Calculated properties

| compound | space group | system | method | remark | result |
|---|---|---|---|---|---|
| Cd₂OTe | I-42d, #122 | - | optB86b-vdW | - | computed band gap 0.00 eV |
| Au2MnRhS4 | P2/c | 2 + 2 superlattice | AM05 | - | density of states within about 0.4 eV of the Fermi energy 0.474 states/eV per atom; spin polarization ratio near the Fermi energy -61.37 %; max. atomic spin moment m_s 2.018 μ_B |
| Sc4Mn4Si3Ge | Pm | - | PBEsol | - | net magnetic moment μ 0.45 μB per atom |
| Ni₂PdCo | R-3m, #166 | - | PBEsol | - | density of states within about 0.4 eV of the Fermi energy 1.231 states/eV per atom; spin polarization ratio near the Fermi energy -60.92 %; max. atomic spin moment m_s 1.785 μ_B |
| SnGaIr₂ | P-6m2, #187 | - | HSE06 | doubtful: it includes the strain energy of another functional's geometry | E_f -0.31 eV per atom |
| ZrTiGaC | Pm | 1 + 1 superlattice | r2SCAN | - | E_f -0.83 eV per atom |
| PbSnPt₁₀ | Pmma, #51 | SL with (m, n) = (2, 2) | PBEsol | - | computed band gap 0.00 eV |
| SiP | - | sheet | HSE06+D3 | - | EA 4.31 eV |
| Sc₂Se₃ (scandium(III) selenide) | - | 2D sheet | r²SCAN+D3(BJ) | - | E_f -1.87 eV per atom |
| Sc2NiPd | P4/mmm | 3 + 3 superlattice | SevenNet-l3i5 (machine-learned potential) | - | E_f -0.71 eV per atom |
| Cd₂NiCo₂CuFe₂ | P-4m2, #115 | - | rev-vdW-DF2 | - | net magnetic moment μ 1.04 μB per atom |
| δ-Al₃Pd₂ | - | - | SOGGA | - | density of states within about 0.4 eV of the Fermi energy 0.242 states/eV per atom |
| TiHfBr₃Cl₃ | P31m, #157 | SL with (m, n) = (3, 3) | r²SCAN+D3(BJ) | - | cell volume per atom 27.5 Å³/atom |
| SrSbO2Cl | P21/m | - | HSE06 | - | cell volume per atom 21.6 Å³/atom |
| SnVO₄ | Cmmm, #65 | SL with (m, n) = (1, 1) | PBEsol | - | net magnetic moment μ 0.17 μB per atom |
| CuZrSiP | P4/nmm, #129 | - | optB88-vdW | doubtful: it includes the strain energy of another functional's geometry | E_f -0.70 eV per atom |